Computed values

Compound & Symmetry & Method & net magnetization [Bohr magnetons per atom] \\
\hline
FeMnSSe & R3m & PBEsol & 1.24 \\